DFT results

Calculations on Sc4GeN2S [P-6m2, #187] with r²SCAN yield a R at λ = 450 nm of 40 %, a R at λ = 550 nm of 44 %, a R at λ = 633 nm of 48 % and a R at λ = 650 nm of 49 %.
Calculations on Tl2PbNpF8 [I-4m2, #119] with r2SCAN+U yield an average Bader volume per Tl atom of 28.2 Å^3, an average Bader volume per Pb atom of 22.2 Å^3, an average Bader volume per Np atom of 15.9 Å^3 and an average Bader volume per F atom of 14.8 Å^3.